First-principles data

formula & space group & case & method & remark & γ$_{surf}$ [J m-2] \\
\hline
monoclinic Zr$_{6}$MoAg & #12 & (100) surface plane, 4.7 Å film & hybrid DFT (HSE06) & doubtful: it includes the strain energy of another functional's geometry & 1.51 \\
orthorhombic CuAu$_2$(010) surface & Pnma, No. 62 & thickness t = 8.0 Å & DFT (PBEsol) & - & 1.31 \\
tetragonal Fe$_2$VSc(110) surface & P4/mmm, No. 123 & thickness t = 6.2 Å & WC & doubtful: it includes the strain energy of another functional's geometry & 2.47 \\
rhombohedral SnAu$_3$Sc$_4$(10$\bar{1}$0) surface & R$\bar{3}$m, No. 166 & thickness t = 4.2 Å & hybrid DFT (HSE06) & doubtful: it includes the strain energy of another functional's geometry & 1.30 \\
Cu2SiSe3 & Cmc21 & (100) surface, 5.7 Å film & DFT (r2SCAN) & - & 0.24 \\
tetragonal Al$_3$Sc$_5$(100) surface & I4/mmm, No. 139 & thickness t = 4.3 Å & DFT (PBEsol) & - & 1.29 \\
rhombohedral HgCs$_4$P$_2$(11$\bar{2}$0) surface & R$\bar{3}$m, No. 166 & thickness t = 6.1 Å & SevenNet-l3i5 (machine-learned potential) & - & 0.05 \\
orthorhombic ordered PbS$_{0.5}$Se$_{0.5}$(100) surface & Pmn2$_1$, No. 31 & thickness t = 8.6 Å & DFT (r2SCAN) & - & 0.27 \\
BaSr2Ag6 & P6/mmm & (10-10) surface, 7.1 Å film & DFT (LDA) & doubtful: it includes the strain energy of another functional's geometry & 1.01 \\
hexagonal ordered Hf$_{0.5}$Zr$_{0.5}$Pd$_2$In(11$\bar{2}$0) surface & P$\bar{6}$m2, No. 187 & thickness t = 8.9 Å & DFT (r2SCAN) & - & 1.52 \\
tetragonal Cu$_2$CaGeS$_4$(100) surface & I$\bar{4}$2m, No. 121 & thickness t = 8.7 Å & DFT (PBEsol) & - & 0.73 \\
cubic ZnRhRuV(110) surface & F$\bar{4}$3m, No. 216 & thickness t = 4.2 Å & hybrid DFT (HSE06) & doubtful: it includes the strain energy of another functional's geometry & 2.35 \\
NbRu4CuAl4 & Amm2 & (010) surface, 8.4 Å film & BEEF-vdW & doubtful: it includes the strain energy of another functional's geometry & 2.10 \\
tetragonal AgYS$_2$(001) surface & P$\bar{4}$2$_1$m, No. 113 & thickness t = 16.3 Å & SevenNet-0 (machine-learned potential) & - & 0.50 \\
tetragonal In$_5$TiSc$_4$(101) surface & P4/mmm, No. 123 & thickness t = 9.3 Å & DFT (r2SCAN) & doubtful & 1.36 \\
orthorhombic Fr$_2$TeS$_2$(110) surface & Cmc2$_1$, No. 36 & thickness t = 6.4 Å & PET-MAD-S 1.6 (machine-learned potential) & - & 0.24 \\
orthorhombic Co$_2$Sc$_7$S$_2$(010) surface & Imm2, No. 44 & thickness t = 6.8 Å & hybrid DFT (HSE06) & doubtful: it includes the strain energy of another functional's geometry & 1.95 \\
orthorhombic ordered In$_{0.2}$Ga$_{0.8}$As$_{0.8}$Sb$_{0.2}$(100) surface & Imm2, No. 44 & thickness t = 8.3 Å & r2SCAN+D3(BJ) & - & 0.76 \\
hexagonal SnCdEu(10$\bar{1}$0) surface & P6$_3$mc, No. 186 & thickness t = 8.5 Å & hybrid DFT (HSE06) & doubtful: it includes the strain energy of another functional's geometry & 1.06 \\
tetragonal AgAuPdCa(100) surface & I$\bar{4}$m2, No. 119 & thickness t = 6.3 Å & hybrid DFT (HSE06) & doubtful: it includes the strain energy of another functional's geometry & 0.79 \\
monoclinic Cu$_7$Au$_3$(100) surface & C2/m, No. 12 & thickness t = 19.9 Å & hybrid DFT (HSE06) & doubtful: it includes the strain energy of another functional's geometry & 1.25 \\
Heusler SnCo$_2$Ti(110) surface & Fm$\bar{3}$m, No. 225 & thickness t = 6.4 Å & DFT (PBEsol) & - & 1.83 \\
YNbSn & P4/nmm & (100) surface, 6.2 Å film & r2SCAN+rVV10 & - & 1.76 \\
naquite (iron monosilicide) & - & (001) slab, thickness t = 8.8 Å & WC & doubtful: it includes the strain energy of another functional's geometry & 2.59 \\